Calculated properties

| Formula | System | Functional | Remark | Surface stress along the cell's 4.99 Å edge (positive if tensile) [N/m] | Surface stress perpendicular to the cell's 4.99 Å edge (positive if tensile) [N/m] | Magnitude of the shear surface stress along the cell's 4.99 Å edge [N/m] |
|---|---|---|---|---|---|---|
| unsupported 6-cation-layer (010) slab cleaved from ferroelectric o-Hf0.5Zr0.5O2 (Pca21) | pristine surfaces, applied biaxial strain -1.5%, c-axis polarization, Hf and Zr occupying alternate cation planes | r²SCAN+rVV10 | not checked against measurements; it may have no barrier to the lower form; only metastable | -1.44 | 1.72 | 0.10 |